Computed values

At the HSE06 hybrid DFT level, cubic magnesium hexafluorozirconate shows a calculated E$_{gap}$ of 9.19 eV.

According to HSE06 hybrid DFT, orthorhombic RuTi$_3$ [Immm] has a density of states within about 0.2 eV of the Fermi energy of 0.742 states/eV per atom and a mean carrier speed at the Fermi energy of 3.169 10⁵ m/s.

At the r2SCAN meta-GGA level, monoclinic PbPtS$_3$Se [C2/m] shows a theoretical density of 6.473 g/cm3, a mean NN distance of 2.465 angstrom, a cell parameter a of 12.91 angstrom, a b-axis length of 7.285 angstrom, a cell length c of 7.699 angstrom and an angle β between the conventional lattice vectors a and c of 125.1 deg.

According to DFT-LDA, orthorhombic AgAlInZr [Pmmm] (remark: without LO-TO splitting) has a highest-frequency Γ mode without LO–TO splitting of 292 1/cm.

At the DFT (PBEsol) level, cubic GaMg$_7$ [Fm$\bar{3}$m] shows a bulk modulus K of 39 GPa.

According to r2SCAN meta-GGA, Ru2TaNbN4 [P3m1] has a theoretical density of 8.819 g/cm3, a mean NN distance of 1.950 angstrom, a cell parameter a of 3.222 angstrom, a cell length c of 11.14 angstrom and a ⟨d⟩ from the Ru site to its 4 NNs of 1.978 angstrom.

According to evGW@r2SCAN, Sc2Se2Te [Immm] has a calculated E$_{gap}$ of 2.23 eV.

At the PET-OMat-S (machine-learned potential) level, triclinic PdPtTe$_{10}$ [P$\bar{1}$] (remark: doubtful) shows a mixing enthalpy with respect to C2/m PtTe$_5$ and C2/m PdTe$_5$ of 0.346 meV atom⁻¹.

At the DFT-LDA level, rhombohedral CuIrSr$_2$ [R3m] shows a formation enthalpy of -0.16 eV/atom.

According to DSH, tetragonal tungsten trioxide [P4/ncc] (+3% strain along the [110] axis, no transverse cell relaxation) has a calculated lowest direct bandgap of 2.570 eV. Experimentally, unstrained WO3 (P21/c) has a smallest direct gap of 3.5 eV (direct optical gap, photoelectrochemical).

According to HISS, rhombohedral ordered Mg$_{0.8}$Zn$_{0.2}$Se [R3m] (uniaxial strain ∥ [1$\bar{1}$00]: +1.5%) has a calculated E$_{gap}$ of 3.34 eV.

According to r2SCAN meta-GGA, rhombohedral Al$_2$As$_3$Ga$_3$N$_2$ [R3m] (at the lattice parameters of Ga$_3$Al$_2$N$_2$P$_3$) (remark: without LO-TO splitting) has a highest-frequency Γ mode without LO–TO splitting of 740 1/cm.